Calculations on Ca3GeO5 in P-43m with r2SCAN yield a formation energy of -2.77 eV per atom.
Calculations on Al1 Ga1 N5 Sc3 in I4mm, No. 107 with LDA yield a formation energy of -1.74 eV per atom.
Calculations on Ba2Ac2O4IBr in Amm2 with optB86b-vdW yield a formation energy of -3.09 eV per atom.
With rVV10, we obtain for Hf1 S1 Se3 Ti1 in C2, No. 5 a formation energy of -1.26 eV per atom.
Calculations on K1 Rb3 S4 Tl4 in P3m1, No. 156 with LDA yield a formation energy of -0.78 eV per atom.
With PBEsol, we obtain for As3 Ga6 P1 Sb2 in P-4m2, No. 115 a formation energy of -0.23 eV per atom.
Calculations on Au2 Ba1 Mg1 Sn1 in I-4m2, No. 119 with r2SCAN yield a formation energy of -0.67 eV per atom.
Calculations on Ge1 Ni2 in P6_3/mmc, No. 194 with RPA@r²SCAN yield a formation energy of -0.23 eV per atom. Experiment gives Ge1 Ni2 (Pnma) a formation enthalpy of -111 kJ/mol, or -0.383 eV/atom.
With HSE06, we obtain for Nb1 O4 Pb2 in I4/mmm, No. 139 a formation energy of -1.62 eV per atom.
With rMS-RPBEl, we obtain for Cd3 S4 Zn1 in R3m, No. 160 (remark: doubtful: it includes the strain energy of another functional's geometry) a formation energy of -0.56 eV per atom.
Calculations on La4 S1 Se5 in P-1, No. 2 with r2SCAN yield a formation energy of -2.27 eV per atom.
Calculations on Sc4HfCu in P4/mmm with rev-vdW-DF2 (remark: doubtful: it includes the strain energy of another functional's geometry) yield a formation energy of -0.08 eV per atom.